First-principles data

r²SCAN+rVV10 predicts that a C atom (bonded to 3 H and O; one of 4 alike) of intact adsorbed Hf(OMe)4 on hydroxylated monoclinic HfO$_{2}$ (-111) facet with 2.3 terminal OH and 2.3 μ-OH groups per nm² (surface concentration Γ = 0.76 nm⁻²) (remark: a bond of the surface opens) has a shortest C–H bond length of 1.09 angstrom, a length of the longest carbon–hydrogen bond of 1.10 angstrom, a bonded C–O distance of 1.42 angstrom and a height relative to the topmost heavy atom of the surface before adsorption of 1.5 angstrom.

r²SCAN+rVV10 gives a C atom (in C2H6Al; bonded to 3 H and Al; C-Al 2.02 Å) of the adsorbed product of the step O-SiMe3* + Al2Me6 → O-Al2Me5* + SiMe4 (earlier: SiMe3(NMe2) binds at O-H and loses NMe2 as HNMe2) on hydroxyl-terminated α-Al$_{2}$O$_{3}$(0001) at a bridging OH coverage of 15.3 nm⁻² (surface concentration Γ = 0.73 nm⁻²) (remark: the product may have lower forms) a shortest C–H bond length of 1.09 angstrom, a length of the longest carbon–hydrogen bond of 1.10 angstrom and a height relative to the topmost heavy atom of the surface before adsorption of 2.6 angstrom.

r²SCAN+rVV10 predicts that a C atom (bonded to 3 H and N; C-N 1.45 Å; one of 2 alike) of intact adsorbed Ta(NMe2)5 on CoSi$_{2}$(111) (bare, Si-Co-Si termination) (surface concentration Γ = 0.91 nm⁻²) (remark: at best metastable, as a reacted form is lower) has a shortest C–H bond length of 1.09 angstrom, a length of the longest carbon–hydrogen bond of 1.10 angstrom and a height relative to the topmost heavy atom of the surface before adsorption of 6.5 angstrom.

r²SCAN+rVV10 predicts that a C atom (bonded to 2 H and C, and to 2 Ru of the surface) of intact adsorbed (2,4-dimethylpentadienyl)(ethylcyclopentadienyl)ruthenium on bare Ru(0001) (coverage 0.99 per nm²) (remark: partly dissociated, with a bond stretched by over 18%) has a shortest C–H bond length of 1.11 angstrom, a length of the longest carbon–hydrogen bond of 1.16 angstrom, a C–C bond length of 1.50 angstrom, a minimum C–Ru bond distance to the substrate of 2.14 angstrom, a largest C(adsorbate)–Ru(surface) bond distance of 2.45 angstrom and a height relative to the topmost heavy atom of the surface before adsorption of 1.9 angstrom.

r²SCAN+rVV10 predicts that a C atom (bonded to 3 H and N; one of 2 alike) of intact adsorbed SiMe3(NMe2) on pristine iridium (111) substrate (surface concentration Γ = 0.98 nm⁻²) has a shortest C–H bond length of 1.09 angstrom, a length of the longest carbon–hydrogen bond of 1.10 angstrom, a bonded C–N distance of 1.49 angstrom and a height relative to the topmost heavy atom of the surface before adsorption of 2.9 angstrom.

r²SCAN+rVV10 gives a C atom (in C2H6In; bonded to 3 H and In, and to Mo of the surface) of the adsorbed product of the step InMe3 → InMe2* + Me* on pristine molybdenum (110) substrate (surface concentration Γ = 0.89 nm⁻²) (remark: the product may have lower forms) a shortest C–H bond length of 1.09 angstrom, a length of the longest carbon–hydrogen bond of 1.14 angstrom, a bonded C–In distance of 2.58 angstrom, a d(C–Mo_surf) of 2.23 angstrom and a height relative to the topmost heavy atom of the surface before adsorption of 2.5 angstrom.

r²SCAN+rVV10 predicts that a C atom (bonded to 3 H and C; one of 4 alike) of gaseous diisopropylzinc (Zn(iPr)2) (isolated molecule) has a shortest C–H bond length of 1.09 angstrom, a length of the longest carbon–hydrogen bond of 1.10 angstrom and a C–C bond length of 1.53 angstrom.

r²SCAN+rVV10 gives a C atom (bonded to 3 H and C, and to Ti of the surface; one of 2 alike) of intact adsorbed GaEt3 on bare (001) surface of C54-TiSi$_{2}$ (surface concentration Γ = 0.64 nm⁻²) (remark: the thin slab distorts; the surface is metastable, as it has a lower form; at best metastable, as a reacted form is lower) a shortest C–H bond length of 1.09 angstrom, a length of the longest carbon–hydrogen bond of 1.11 angstrom, a C–C bond length of 1.53 angstrom, a d(C–Ti_surf) of 2.76 angstrom and a height relative to the topmost heavy atom of the surface before adsorption of 2.7 angstrom.